formula	case	theory	remark	result
TiN(111), with a full layer of NH in the places of the next N	reaction N-H* + MoF6 → N-MoF5* + HF, 0.93 nm² cell	r2SCAN+rVV10	this method missed its lab check on barriers; crowded by its periodic images; the adsorbed molecule is an ion	activation barrier from the adsorbed state 1.65 eV
amorphous HfO2 (6.7 OH per nm²) that has undergone O-H* + MoO2Br2 → O-MoO2Br* + HBr	reaction MoO2Br* + H2 → MoHOBr(OH)*, 1.19 nm² cell	r2SCAN+rVV10	not checked against measurements; one patch of a glass that a learned potential made	activation barrier from the adsorbed state 1.48 eV; apparent activation energy relative to the separated reactants 1.34 eV; reaction energy from the separated reactants to the adsorbed products 0.50 eV
non-crystalline SiO2 with 4.1 surface OH groups per square nanometer	reaction AlH3(NMe3) → AlH3* + NMe3 (AlH3(NMe3) = trihydrido(trimethylamine)aluminium), 1.45 nm² cell	optB88-vdW//r2SCAN+rVV10	r2SCAN+rVV10 missed its lab check on barriers; one patch of a glass that a learned potential made; the saddle may be that of another motion; the slab has a lower form	activation barrier from the adsorbed state 0.86 eV; apparent activation energy relative to the separated reactants -0.51 eV